DFT results

compound  symmetry  theory  result
Co8FeZr3  R3m  r2SCAN  electric field gradient Vzz at Fe -1.89 ×10²¹ V/m²; ηQ(Fe) 0.00
Ga3Pd2Sc3  P-62m  r2SCAN  electric field gradient Vzz at Sc 2.52 ×10²¹ V/m²; ηQ(Sc) 0.47; magnitude of e²qQ/h at the Sc site 13.4 MHz; highest zero-field quadrupole resonance frequency of the Sc nuclei 2.81 MHz; electric field gradient Vzz at Pd 10.3 ×10²¹ V/m²; ηQ(Pd) 0.00
ZnRuNiTi  Pmmm  r2SCAN  electric field gradient Vzz at Ti 1.82 ×10²¹ V/m²; ηQ(Ti) 0.46; magnitude of e²qQ/h at the Ti site 10.9 MHz; highest zero-field quadrupole resonance frequency of the Ti nuclei 2.28 MHz; electric field gradient Vzz at Ni -2.80 ×10²¹ V/m²; ηQ(Ni) 0.93
InCuPdLa  R3m  r2SCAN  electric field gradient Vzz at La -5.01 ×10²¹ V/m²; ηQ(La) 0.00; magnitude of e²qQ/h at the La site 25.0 MHz; highest zero-field quadrupole resonance frequency of the La nuclei 5.35 MHz; electric field gradient Vzz at Pd 9.65 ×10²¹ V/m²; ηQ(Pd) 0.00